First-principles data

With N12, we obtain for Sr2TaNO3 in Immm (under biaxial strain of -1.5% in the (001) plane) a strain energy of 7.387 meV per atom and an average in-plane normal stress (+ tensile, − compressive) of -5.355 GPa.

Calculations on ordered Hg0.4Zn0.6Te in I-4m2 (under biaxial strain of -3% in the (001) plane) with DFT-r2SCAN yield a strain energy of 10.52 meV per atom and an average in-plane normal stress (+ tensile, − compressive) of -1.813 GPa.

With DFT-r2SCAN, we obtain for IrCu4Ag in P3m1 ([11-20] axis strained uniaxially by +3%) a strain energy of 4.350 meV per atom and a stress along the uniaxial loading direction (positive for tension) of 3.806 GPa.

With PET-OMat-S (machine-learned potential), we obtain for Zr6CrSb2 in P-62m (-1.5% strain along the [1-100] axis, no transverse cell relaxation) a strain energy of 2.505 meV per atom and a stress along the uniaxial loading direction (positive for tension) of -2.555 GPa.